DFT results

crystal	space group	system	method	remark	result
(101) surface of α-cristobalite SiO₂ with 4.9 Q³ silanols/nm²	-	band of the Si-O stretch of OH bonded to Si (mixed with the bend of OH bonded to Si; motion of the slab's own bonds; 3 modes per cell) at the reacting site before the step Hf-O-H* + HfCl4 → Hf-O-HfCl3* + HCl (earlier: HfCl4 binds at O-H and loses Cl as HCl, then H2O replaces the grafted group's Cl with OH, releasing HCl (three times)), in-plane cell area of 1.6 nm²	rev-vdW-DF2	-	mean length of the stretching bonds 1.633 Å
pristine Cu(111)	-	HfCl4 adsorbed on a full inhibitor layer of iodoethane (bound by EtI → C2H5* + I*; 2.7 per nm²), less one molecule per cell,, A = 1.48 nm² per cell	optB88-vdW//r2SCAN+rVV10	not checked against measurements	molecular adsorption energy (negative if bound) -1.08 eV
Si/Ti-terminated Ti₅Si₃(0001) with adsorbed SiH₃F	-	-	detailed balance with unit sticking on RPBE//rev-vdW-DF2	the same calculation in rev-vdW-DF2 missed its lab check on binding energies; the program warned about an electronic state	log10 of the desorption rate constant in s⁻¹ (200 °C) -1.7; log10 of the desorption rate constant in s⁻¹ (300 °C) 1.5; log10 of the desorption rate constant in s⁻¹ (400 °C) 3.8
conversion of surface-bound cyclo[C(CC)CHCHC(CH)CHCH] to cyclo[C(C)CHCHC(CC)CHCH] by O adatoms, with OH* as co-product, on Ru(0001)	-	-	harmonic transition-state theory on rev-vdW-DF2	this method missed its lab check on barriers	log10 of the forward rate constant in s⁻¹ (200 °C, per site at unit coverages) -1.4; log10 of the forward rate constant in s⁻¹ (300 °C, per site at unit coverages) 1.2; log10 of the forward rate constant in s⁻¹ (400 °C, per site at unit coverages) 3.1; log10 of the backward rate constant in s⁻¹ (300 °C, per site at unit coverages) 5.3
interstitial P at the Σ7 (321)[-111] symmetric tilt grain boundary in bcc W	-	boundary decorated with one P atom per 0.38 nm², elongated along its normal at 0 K with the cross-section held fixed, bicrystal cell of 60 sites, smallest width 5.5 Å, interboundary distance 13 Å	RPBE	not checked against measurements; too small to tell from the scatter between runs	change in the ideal tensile strength from the clean boundary's -4.2 %
diffusion of the Al vacancy along the coincidence interface of IrAl(110) with Ta-terminated WC-type TaN(0001)	-	commensurate 9:16 interface supercell, rotated 5.9°, TaN strained -0.4%/-4.2%	DFT (r2SCAN)	this method missed its lab check; an idealized interface; the vacancy's energy stays off the bulk's even in the second layer	segregation energy from the same defect in bulk IrAl (negative if bound) 0.97 eV
H-covered Ge(001)-2×1	-	reaction PH3(g) + H* → PH2* + H2(g) (exchange with a surface group; the two bonds swap partners) at a surface Sn atom next to Ge, 2.56 nm² cell	transition-state theory on RPBE//r2SCAN+rVV10	not checked against measurements	log10 of the rate of crossing the barrier in s⁻¹ (from the gas at 1 Torr, per free site, 300 °C) -11.7; log10 of the rate of crossing the barrier in s⁻¹ (from the gas at 1 Torr, per free site, 400 °C) -9.4; log10 of the rate of crossing the barrier in s⁻¹ (from the gas at 1 Torr, per free site, 500 °C) -7.8
gas-phase reaction Si(NMe2)3(NEtMe) → Si(NMe2)2(NEtMe) + NMe2	-	-	ωB97M-V//PBE0-D3(BJ)	not checked against measurements	bond dissociation enthalpy at 298 K 424.2 kJ/mol; Gibbs energy of reaction at 298 K and 1 bar 359 kJ/mol; Gibbs energy of reaction at 500 K and 1 bar 316 kJ/mol; Gibbs energy of reaction at 700 K and 1 bar 273 kJ/mol
attack of HF(aq) that breaks the Si–N bond of Si(NHSiH₃)₂F-NHSiH₃ (a cluster representing silicon nitride)	-	3 added explicit waters, c(etchant) = 1 mol/L, along the associative path	PBE0-D3(BJ)/SMD//B3LYP-D4	this method missed its lab check; ωB97M-V's Si-N barriers are far below those from measured etch rates	Gibbs energy barrier at 25 °C (largest rise from the reactants or any minimum reached first) 51.3 kJ/mol; log10 of the Eyring rate per bond in s⁻¹ (25 °C, 1 mol/L of etchant) 3.8
monoclinic HfO₂	No. 14	yttrium dopant on a hafnium site, charge 0, spin 1/2, about C1 symmetry, nucleus: O with 3 Hf at 2.04 to 2.15 Å, 2.69 Å from the atom with the most spin	PBEsol on HSE06 geometries	a lower, rearranged state exists	isotropic ¹⁷O hyperfine coupling a -1.66 MHz; axial ¹⁷O hyperfine coupling b (A∥ = a + 2b) -7.33 MHz; quadrupole coupling eQVzz/h of ¹⁷O -0.47 MHz; net spin on the atom (in its Voronoi cell) 0.046 electrons
cubic (zinc blende) Al₀.₆₇Sc₀.₃₃N with 18.8 cation% substitutional Zn and compensating N vacancies (6.25% of N sites)	-	stress-free, Al₂₃Sc₁₆Zn₉N₄₅ SQS supercell, one configuration	r2SCAN+rVV10	-	effective coordination number of Al 3.8; mean bond length of Al 1.898 Å; effective coordination number of Sc 3.9; mean bond length of Sc 2.072 Å; effective coordination number of Zn 3.2; mean bond length of Zn 1.967 Å
breaking of the silicon-silicon bond in SiH₂(OH)-SiH₃ (a molecular model of silicon) by liquid water	-	in neat water with 3 additional explicit waters, direct route without adduct formation	ωB97M-V/SMD//B3LYP-D4	this method missed its lab check	electronic energy of the reactant complex relative to the separated reactants -29.3 kJ/mol; electronic energy of the first transition state relative to the separated reactants (Si-O forms, Si-Si breaks and H transfer) 60.4 kJ/mol; electronic energy of the intermediate relative to the separated reactants (with the bond broken and a new group on the center) 38.9 kJ/mol; electronic energy of the second transition state relative to the separated reactants (2 H transfers) 43.4 kJ/mol; electronic energy of the product complex relative to the separated reactants -127.3 kJ/mol
H₃PO₄-facilitated splitting of the Si–N linkage of Si(OH)₂F-NHSiH₃ (a molecular model of silicon nitride) by water in aqueous media	-	3 added explicit waters, c(etchant) = 1 mol/L, along the associative path	r2SCAN-D4/SMD//B3LYP-D4	this method missed its lab check	Gibbs energy of the reactant complex relative to the separated reactants (25 °C) 14.5 kJ/mol; Gibbs energy of the first transition state relative to the separated reactants (Si-O forms, 25 °C) 32.0 kJ/mol; Gibbs energy of the first intermediate relative to the separated reactants (adduct, 25 °C) 29.5 kJ/mol; Gibbs energy of the second transition state relative to the separated reactants (H transfer, 25 °C) 28.5 kJ/mol; Gibbs energy of the second intermediate relative to the separated reactants (adduct, 25 °C) 28.1 kJ/mol; Gibbs energy of the third intermediate relative to the separated reactants (adduct, 25 °C) 4.8 kJ/mol
wurtzite-phase AlN (0001) layer between two grounded Zr-terminated ZrB₂ (0001) contacts	-	8 cation layers thick, AlB₂-type ZrB₂ strained to match the film, abrupt interfaces, single domain	PBEsol with a finer k-mesh on r2SCAN+rVV10 geometries	the same calculation in HSE06 missed its lab check	electron barrier (interface that the polarization points away from) 0.36 eV; electron barrier (interface that the polarization points toward) 2.44 eV; hole barrier (interface that the polarization points away from) 3.92 eV; hole barrier (interface that the polarization points toward) 1.84 eV
amorphous multicomponent oxide with In, Ga and Zn cations in a mole ratio of 5:1:3	-	O atom (bonded to 2 In and 1 Zn at 1.91 to 2.13 Å), melt-quench model no. 3, without defects	DFT (r2SCAN)	such values missed their lab check; a learned potential made the glass	quadrupole coupling C_Q of ¹⁷O 3.32 MHz; field-gradient asymmetry η 0.83
La2TeI2	R-3m	r2SCAN structure	hybrid DFT (HSE06)	without dispersion, so weakly bound layers or chains may lie too far apart	product ρλ of resistivity and mean free path (constant mean free path, along a) 25.4 ×10⁻¹⁶ Ω m²; product ρλ of resistivity and mean free path (constant mean free path, along c) 7720 ×10⁻¹⁶ Ω m²; product ρλ of resistivity and mean free path (constant mean free path, from the conductivity's mean over directions) 38.0 ×10⁻¹⁶ Ω m²
TiSi₂	No. 63	hydrogen diffusing interstitially, tunneling neglected, direction not specified	r2SCAN + harmonic transition-state theory	not checked against measurements; most of the impurity would be trapped at vacancies, so a measured diffusivity would be lower	ratio of deuterium's diffusivity to hydrogen's (100 °C) 0.59; ratio of deuterium's diffusivity to hydrogen's (400 °C) 0.68; ratio of deuterium's diffusivity to hydrogen's (800 °C) 0.70
IrF⁺ + CO + 2e⁻ channel in electron ionization of gas-phase IrF(CO)	-	-	PBE0-D3(BJ)//ωB97X-D3(BJ)	not checked against measurements	thermochemical threshold energy at 0 K 12.40 eV
4H-SiC	No. 186	molybdenum dopant on a silicon site, 4H, Si(k) site, neutral charge state, 2 unpaired electrons, defect concentration 1×10²⁰ cm⁻³	r2SCAN + T-matrix and Boltzmann transport	this method missed its lab check; leaves out scattering by the defect's spin or reorientation	mean phonon-defect scattering rate from the force-constant change alone (2 THz) 0.19 ns⁻¹; mean phonon-defect scattering rate from the force-constant change alone (3 THz) 1.1 ns⁻¹; mean phonon-defect scattering rate from the force-constant change alone (4 THz) 4.8 ns⁻¹; mean phonon-defect scattering rate from the force-constant change alone (6 THz) 120 ns⁻¹; mean phonon-defect scattering rate from the force-constant change alone (8 THz) 120 ns⁻¹; mean phonon-defect scattering rate from the force-constant change alone (12 THz) 46 ns⁻¹
adsorbed Co cluster of size n = 2 on Rh(111)	-	lowest-energy geometry found, no chemical reaction with the support	r2SCAN+rVV10	this method missed its lab check; the slab's magnetism may be an artefact; the reference is hcp Co, though this method puts fcc lower	energy per atom relative to the bulk metal 0.94 eV
β-Si₃N₄(0001) with 6.0 OH and 6.0 NH per nm², after Cl-for-OH exchange at 6.0 per nm²	-	surface area of 1.50 nm² per cell	r2SCAN+rVV10	the starting surface has a lower form	highest occupied level of the slab's upper half (relative to vacuum) -6.45 eV; lowest unoccupied level of the slab's upper half (relative to vacuum) -1.09 eV
reactant complex of the gas-phase reaction CH3C(O)OH + Si(NH2)4 → NH3 + Si(NH2)3(OC(O)(CH3))	-	singlet; second reactant: a molecular model of an amino group; surface modeled: silicon nitride	r2SCAN-D4//ωB97X-D3(BJ)	not checked against measurements	enthalpy at 298 K relative to the separated reactants -51.2 kJ/mol
splitting of surface-bound CH₃NH into surface-bound CH₃ and NH on the Si-terminated (210) face of TiSi (b shortest, a longest)	-	-	rev-vdW-DF2	not checked against measurements	reaction energy (each species adsorbed separately) -0.69 eV
diamond cubic Si	Fd-3m	Al on Si's site next to Al on Si's site, charge -1, spin 1/2, about D3d symmetry, nucleus: Si with 4 Si at 2.36 Å, 4.37 Å from the atom with the most spin, mean of 6 alike	hybrid DFT (HSE06)	-	net spin on the atom (in its Voronoi cell) -0.001 electrons